DFT results

Formula  Space group  Case  Theory  Strain enthalpy at 1.4% shear strain [meV per atom]  Strain enthalpy at 3.5% shear strain [meV per atom]  Strain enthalpy at 7% shear strain [meV per atom]  Strain enthalpy at 10.5% shear strain [meV per atom]  Strain enthalpy at 14% shear strain [meV per atom]  Strain enthalpy at 17.5% shear strain [meV per atom]
cubic indium arsenide (InAs)  No. 216  under a constant hydrostatic tension of 2 GPa, in shear on (111) along [11-2], other stresses relaxed, stress and strain counted from the hydrostatic state  r2SCAN meta-GGA  0.4  2.5  9.6  20.8  35.7  53.6